Simulation summary

Rb6H4Se (Cmcm) by r2SCAN+rVV10 shifted to the HSE06 gap → refractive index at 589 nm (along a) 1.78, refractive index at 589 nm (along b) 1.82, refractive index at 589 nm (along c) 1.80
Pd3ScSn4Sr2 (P-4m2) by DFT-r2SCAN → states at Fermi level with spin-orbit coupling 0.58 per eV per atom
Ba2PaS6Sc (P21/c) by r2SCAN+rVV10 → mean Bader charge (Ba) 1.53 e, mean Bader charge (Sc) 1.88 e, mean Bader charge (Pa) 2.34 e, mean Bader charge (S) -1.21 e
B3CsO9Zn4 (P2/c) by DFT-HSE06 → computed least direct gap 4.87 eV, computed band gap with spin-orbit coupling 4.83 eV